PBEsol run on ZnSe (space group No. 59), (100) surface, 6.0 Å slab finished: calculated minimum direct energy gap = 1.928 eV; vs measured: ZnSe (F-43m): band gap = 2.7 eV (p-type)
PBEsol run on Fe₃Ni₂Pt₄ (space group No. 44) finished: crystallographic density Dx = 15.16 g/cm³, average nearest-neighbor distance = 2.537 angstrom, lattice parameter a = 3.743 angstrom, b = 7.863 angstrom, lattice parameter c = 7.928 angstrom, average distance from Fe to its 12 nearest neighbors = 2.614 angstrom
r2SCAN+SOC run on Ru₂Cl₅I (space group No. 38), neutral Ru-site vacancy (VRu), supercell size: 32 atoms finished: mean density of states in a window of roughly ±0.4 eV centred on EF = 0.769 states/eV per atom
HSE06 run on CaSb₃ (space group No. 12), neutral Sb-site vacancy (VSb) (5-fold site), in the antimony-rich limit, using a cell of 32 atoms (remark: doubtful: it includes the strain energy of another functional's geometry) finished: defect formation enthalpy ΔHf = 0.9 eV
vdW-DF3-opt1 run on Ta2W3 (space group R-3m), neutral W vacancy (next to 4 Ta and 4 W), 35-atom cell, Ta-rich (remark: doubtful: it includes the strain energy of another functional's geometry) finished: defect formation enthalpy ΔHf = 4.1 eV
optB88-vdW run on Mg₅Pd₄In₄ (space group No. 2), neutral B interstitial (Bᵢ), relative to the pure elements, supercell of 26 atoms (remark: doubtful: it includes the strain energy of another functional's geometry) finished: defect formation enthalpy ΔHf = 2.3 eV
HSEsol run on NbReS₄ (space group No. 2), ultrathin sheet, 1L nanosheet finished: ionisation energy = 6.4 eV
r2SCAN+rVV10 run on Nb₂Fe (space group No. 139) (remark: doubtful: it includes the strain energy of another functional's geometry) finished: E_f = 0.1 eV/atom
r2SCAN run on A15 Mo, (001) surface, 3.1 Å slab finished: surface energy γ = 3.0 J/m2; vs measured: Mo (Im-3m): mean surface energy = 1.96 J/m² (solid at melting point)
r2SCAN run on Bi₄Se₄ICl₃ (space group No. 6) finished: reciprocal of the direction-averaged inverse hole effective mass = 2.025 m_e
HSE06 run on HCuOF (space group No. 14), neutral F-site vacancy (VF), relative to the pure elements, supercell of 32 atoms finished: defect formation enthalpy ΔHf = 3.8 eV
OFR2 run on Cu₈GaGe₂ (space group No. 71) (remark: doubtful: it includes the strain energy of another functional's geometry) finished: E_f = 0.0 eV/atom
r2SCANh run on Ag₂ZnSiO₄ (space group No. 7), Hg dopant on a Zn site (HgZn), 1 out of 4 finished: calculated largest Eg near the Fermi energy = 1.571 eV, calculated occupied-unoccupied gap = 1.571 eV
PBEsol+DMFT run on Zr₂CoNi₃Si₄ (space group No. 115), neutral Ni-site vacancy (VNi) (4-fold site), supercell size: 40 atoms finished: long-time d-shell moment in the paramagnet (maximum over sites) = 0.236 Bohr magnetons, highest instantaneous on-site magnetic moment of the d electrons = 1.375 Bohr magnetons
LDA run on Co₂AlSi (space group No. 123), (110) surface, 3.8 Å slab finished: mean density of states in a window of roughly ±0.2 eV centred on EF = 1.095 states/eV per atom, near-EF spin polarization = -31.54 %, maximum local spin moment = 0.478 Bohr magnetons
PBEsol run on SrZnBiH (space group No. 156), (112̄0) surface, 9.0 Å slab finished: conduction band minimum below the vacuum level = 3.0 eV
r2SCAN+SOC run on La₃Zn₈In₃ (space group No. 12) finished: mean density of states in a window of roughly ±0.4 eV centred on EF = 0.483 states/eV per atom
r2SCAN+D3(BJ)-ATM run on MgZn₃W₄O₁₆ (space group No. 3), S dopant on an O site (SO) (site 8 of 8), 1 out of 32 finished: calculated largest Eg near the Fermi energy = 2.311 eV, calculated occupied-unoccupied gap = 2.311 eV
vdW-DF2 run on YCuAl (space group P-62m) finished: mean density of states in a window of roughly ±0.4 eV centred on EF = 0.563 states/eV per atom
MACE-MPA-0 (machine-learned potential) run on Co₃NiCu₃ (space group No. 160) finished: softest optical mode frequency at q = 0 (negative if unstable) = 55.59 cm-1
TASK run on Ta₂Mo₃ (space group No. 139) finished: mean density of states in a window of roughly ±0.4 eV centred on EF = 0.512 states/eV per atom
r2SCAN+rVV10 run on diamond cubic Sn, substitutional Mo atom (MoSn), 1 out of 32 finished: ΔE_sub = 3.2 eV
optPBE-vdW run on Co₂PtCu₂ (space group No. 71), (110) surface, 6.3 Å slab (remark: doubtful: it includes the strain energy of another functional's geometry) finished: surface energy γ = 1.6 J/m2
MACE-MPA-0 (machine-learned potential) run on Ta₄Al₂CN (space group No. 164), neutral N-site vacancy (VN), relative to the pure elements, supercell of 32 atoms finished: defect formation enthalpy ΔHf = 2.1 eV
HSEsol run on LaTiPO (space group No. 129) finished: mean density of states in a window of roughly ±0.4 eV centred on EF = 0.332 states/eV per atom
PBEsol run on IrB (space group No. 194), neutral Ir-site vacancy (VIr), supercell size: 32 atoms finished: mean density of states in a window of roughly ±0.4 eV centred on EF = 0.204 states/eV per atom
r2SCAN run on LaRh (space group No. 11) finished: Debye temperature ΘD from the average sound velocity = 175.9 K
SevenNet-l3i5 (machine-learned potential) run on Hf3Ni2Si4 (space group C2/m) (remark: without LO-TO splitting) finished: highest-frequency Γ mode without LO–TO splitting = 420 cm-1
r2SCAN run on LaScNi4 (space group F-43m), neutral Ni vacancy, 24-atom cell, from the pure elements finished: defect formation enthalpy ΔHf = 1.6 eV
r2SCAN run on Ti₃Bi (space group No. 5), neutral Ti interstitial (Tiᵢ), supercell size: 32 atoms finished: maximum host-atom displacement = 0.286 angstrom
HSE06 run on RuCuAl2 (space group Fm-3m), (110) surface, 6.3 Å film finished: workfunction = 4.8 eV
HSE06 run on Ti₃WAl₂C₂ (space group No. 156), neutral C-site vacancy (VC) (next to 6 Ti), supercell size: 32 atoms finished: mean density of states in a window of roughly ±0.4 eV centred on EF = 0.345 states/eV per atom